non-crystalline InGaZnO4 formed by cooling at 270 kelvin per picosecond, O atom (neighbours Ga at 1.87 Å (which has 3 O), Zn at 2.04 Å (4 O), In at 2.18 Å (5 O), In at 2.29 Å (6 O); 3.25 Å from the defect) at an O vacancy (charge 0; the missing O was bonded to 1 In and 2 Ga; nearest metals Ga at 1.7 Å, In at 2.0 Å, Ga at 2.1 Å, Ga at 3.0 Å and Zn at 3.3 Å), spectral broadening 1 eV, measured ZnO peak used as the energy calibration standard
functional: LAK with a full core hole on r2SCAN geometries
remark: such values missed their lab check; a learned potential made the glass
oxygen K-edge XAS onset (0.25 Mb cross-section threshold): 531.41 eV
centre of gravity of the oxygen K-edge X-ray absorption spectrum over 528–548 eV: 538.71 eV
oxygen K-edge absorption peak energy (1st of 3 peaks): 533.8 eV
O K-edge absorption peak energy (2nd of 3 peaks): 537.7 eV
position of the 3rd of 3 oxygen K-edge X-ray absorption peaks: 538.9 eV